DFT results

| formula | system | functional | remark | result |
|---|---|---|---|---|
| Sc-N bond breaking by HF(aq) plus H3O⁺(aq) in ScN modeled as a Sc(OH)2(H2O)-NHSc(OH)2(H2O) cluster | explicit solvation by 3 extra waters, 1 molar etchant in preassociated form, bond from metal to entering group formed first | ωB97M-V/C-PCM//B3LYP-D4 | this method missed its lab check; no saddle was found, so a constrained structure stands in for it; includes the metal's uptake of water; the metal may hold too few waters; forms with a further bridge, which can be much lower, were left out | Gibbs energy of the second transition state relative to the separated reactants (Sc-N breaks, 25 °C) -137.1 kJ/mol |
| aqueous Si–N cleavage in a silicon nitride cluster model (ring Si(NH2)2NH(SiH2NH), site Si(NH2)2-NH, etching species HF2⁻) | associative attack at 1 molar etchant, with 3 more water molecules included explicitly | ωB97M-V/SMD//B3LYP-D4 | this method missed its lab check; in ωB97M-V/SMD it lies below a neighboring minimum, so is no barrier from that side | Gibbs energy of the second transition state relative to the separated reactants (Si-N breaks, 25 °C) -48.4 kJ/mol |
| aqueous oxidation of the Si-Si bond of SiF-Si at a corner of a ten-atom cage cut from silicon and capped with H, as on a (111) face (a cluster model of silicon) by HO2⁻ | extra explicit H2O: 3, etchant: 1 mol/L, reaction type: multistep oxidation | PBE0-D3(BJ)/SMD//B3LYP-D4 | this method missed its lab check; no saddle was found, so a constrained structure stands in for it | Gibbs energy of the second transition state relative to the separated reactants (Si-Si breaks, 25 °C) 22.7 kJ/mol |
| the aqueous cleavage of the Si-O bond of SiF-O at a corner of the cage Si4O6, whose other corners bear H (a cluster model of SiO2) by HF with H3O⁺ | 3 further explicit waters, etchant at 1 mol/L, its parts already together, associative path | ωB97M-V/SMD//B3LYP-D4 | this method missed its lab check; in ωB97M-V/SMD it lies below a neighboring minimum, so is no barrier from that side | Gibbs energy of the second transition state relative to the separated reactants (Si-O breaks and H transfer, 25 °C) 22.3 kJ/mol |
| Ge–Si bond oxidation in Ge(SiH3)(OH)2-SiH3 (SiGe cluster model) by aqueous HOCl | extra explicit H2O: 3, etchant: 1 mol/L, reaction type: multistep oxidation | ωB97M-V/SMD//B3LYP-D4 | this method missed its lab check; in ωB97M-V/SMD it lies below a neighboring minimum, so is no barrier from that side | Gibbs energy of the second transition state relative to the separated reactants (H transfer, 25 °C) 38.3 kJ/mol |
| the aqueous cleavage of the B-O bond of B(OH)F-OSi(OH)3 (a cluster model of borosilicate glass) by F⁻ | 3 further explicit waters, etchant at 1 mol/L, associative path | PBE0-D3(BJ)/SMD//B3LYP-D4 | this method missed its lab check; no saddle was found, so a constrained structure stands in for it | Gibbs energy of the second transition state relative to the separated reactants (B-O breaks, 25 °C) 60.9 kJ/mol |
| HF2⁻-mediated In–O bond breaking with NH4⁺ participation in the In2O3 model compound In(OH)2(H2O)-OIn(OH)2(H2O) in water | explicit solvation by 3 extra waters, 1 molar etchant in preassociated form, bond from metal to entering group formed first | PBE0-D3(BJ)/SMD//B3LYP-D4 | this method missed its lab check; no saddle was found, so a constrained structure stands in for it; in ωB97M-V/SMD it lies below a neighboring minimum, so is no barrier from that side; includes the metal's uptake of water; the metal may hold too few waters; forms with a further bridge, which can be much lower, were left out | Gibbs energy of the second transition state relative to the separated reactants (In-O breaks, 25 °C) -29.6 kJ/mol |